{"formula": "(SeS7)2(I2)", "sg": "C2/m", "xc": "r2SCAN+D4", "net moment [μB/atom]": 0.00}
{"formula": "ScRu2Si2", "sg": "I4/mmm", "xc": "r2SCAN", "net moment [μB/atom]": 0.00}
{"formula": "CuTaF8", "sg": "C2/m", "xc": "r2SCAN", "remark": "the magnetic order is undecided", "net moment [μB/atom]": 0.20}
{"formula": "ZrTiAsTe", "sg": "P3m1", "xc": "r2SCAN", "remark": "the magnetic order is undecided", "net moment [μB/atom]": 0.32}